According to DFT-PBEsol, TiN in P6₃/mmc, #194 has a density of states N(E) averaged over approximately EF ± 0.2 eV of 0.351 states/eV per atom. At the DFT (r2SCAN) level, Zr₃TaAl₂C₂ in P3m1, #156 (-1.5% uniaxial strain along [0001]) shows a density of states N(E) averaged over approximately EF ± 0.2 eV of 0.340 states/eV per atom, a ΔE vs. the undeformed cell of 2.380 meV/atom and a σ_uniaxial (tensile > 0) of -3.133 GPa.